First-principles data

Q: What does HSE06 ΔSCF on r2SCAN+rVV10 geometries give for a C atom (bonded to 3 H and C; C-C 1.47 Å) of intact adsorbed acetone on dried amorphous SiO2, with strained, exposed Si and 1.4 free OH per nm² (coverage 0.69 per nm²) (remark: its lab check passed, but had no case like this; one small patch, and a learned potential made the glass; the surface is metastable, as it has a lower form; at best metastable, as a reacted form is lower)?
A: The EB(C 1s) (adsorbate-free surface E_vac = 0, calibrated to one experimental line) is 291.87 eV.